Oxygen-site sulfur in m-hafnium oxide (on the O site with 3 Hf neighbours at a mean 2.08 Å, net spin 0 μB at charge +2 and 1 μB at charge +1) was studied in r²SCAN (remark: it has rearranged away from the named sites; one charge is never the lowest (negative U); the host also self-traps holes; such energies were too low in their lab check), where its vertical photoionization energy for hole emission from charge state +2 equals 3.82 eV.